First-principles data

amorphous InGaO_x (In/Ga = 1/1), O atom (bonded to 3 In and 1 Ga; to 2 In and 1 Ga without the defect; 3.44 Å from the defect) at an O vacancy holding one H (charge -1; as H on metal; the missing O was bonded to 2 In and 1 Ga; nearest metals In at 1.8 Å, In at 2.1 Å, Ga at 2.1 Å, In at 3.7 Å and Ga at 3.7 Å)
functional: r2SCAN
remark: such values missed their lab check; a learned potential made the glass; metals trap two of the electrons, and in HSE06 such forms are almost never as stable as charge +1
NQCC C_Q for ¹⁷O: -2.08 MHz
EFG asymmetry parameter η: 0.31

alpha-cristobalite SiO2 (101) surface, single silanol coverage 4.9 /nm², reaction O-MoCl4* + HCOOH → O-MoCl3(O2CH)* + HCl (co-reactant's ligand exchange; following O-H* + MoCl5 → O-MoCl4* + HCl; the grafted Mo is bonded to one O of the surface), 1.63 nm² surface cell
functional: transition-state theory on rev-vdW-DF2//r2SCAN+rVV10
remark: r2SCAN+rVV10 missed its lab check on barriers; a lower path may exist
log10 of the rate in s⁻¹ per unoccupied site for gas-phase reactant at 1 Torr crossing the barrier at 100 °C: 0.9
log10 of the rate in s⁻¹ per unoccupied site for gas-phase reactant at 1 Torr crossing the barrier at 200 °C: 1.0
log10 of the rate in s⁻¹ per unoccupied site for gas-phase reactant at 1 Torr crossing the barrier at 300 °C: 1.0
log10 of the rate in s⁻¹ per unoccupied site for gas-phase reactant at 1 Torr crossing the barrier at 400 °C: 1.1
log10(k/s⁻¹) from the adsorbed state at 100 °C: 3.6
log10(k/s⁻¹) from the adsorbed state at 200 °C: 5.7

wurtzite Al0.67Sc0.33N with Gd on 12.5% of the cation sites, stress-free, one quasi-random Al26Sc16Gd6N48 cell
functional: r2SCAN+rVV10
mean Z* of Al normal to the c axis: 2.69 e
mean Z*_zz of Al (z ∥ c): 2.74 e
mean Z* of Sc normal to the c axis: 3.04 e
mean Z*_zz of Sc (z ∥ c): 3.34 e
mean Z* of Gd normal to the c axis: 3.17 e
mean Z*_zz of Gd (z ∥ c): 3.43 e

the reactant complex of the gas-phase reaction Si(OCH3)3(CH2CH2CH3) + Si(O)(OSiH3)3 → Si(OCH3)3(CHCH2CH3) + Si(OH)(OSiH3)3, doublet; second reactant: a molecular model of a non-bridging oxygen, which is an Si-O radical; surface modeled: silica
functional: PW6B95-D3(BJ)//ωB97X-D3(BJ)
remark: not checked against measurements
H − H(separated reactants) at 298 K: -50.7 kJ/mol

gaseous CoCp(C2H4)2, name: (cyclopentadienyl)bis(ethylene)cobalt
functional: ωB97M-V//ωB97X-D3(BJ)
remark: not checked against measurements; the double hybrid and the other functionals disagree
adiabatic ionization energy (AIE): 6.28 eV

ferroelectric LiNbO3 (R3c), Cl on O's site
functional: DD-RSH-CAM
remark: this method missed its lab check on levels
ZPL energy for hole capture by the 0 charge state: 5.15 eV
Franck–Condon shift for hole capture at charge 0: 1.10 eV
mean phonon energy E_ph for capture of a hole by the 0 charge state: 85 meV
lower bound to the Huang-Rhys S factor for hole capture at a centre in charge state 0: 13.0
classical barrier height E_b for nonradiative h⁺ capture at q = 0: 3.73 eV
PL band maximum ħω_max for radiative capture of a VBM hole in charge state 0: 4.05 eV

a free-standing (100) film of 6 cation layers cut from polar orthorhombic (Pca21) Hf0.5Zr0.5O2, polar axis c, Hf and Zr in alternate planes, at +3% biaxial strain, bare
functional: PBEsol on r2SCAN+rVV10 geometries
remark: not checked against measurements
bulk energy change from the unstrained monoclinic (P21/c) phase to the parent crystal at the slab's strain: 141.0 meV per cation

gas-phase reaction MoO2F → MoOF + O
functional: CCSD(T)//PBE0-D3(BJ)
remark: not checked against measurements
298 K enthalpy of reaction: 605.4 kJ/mol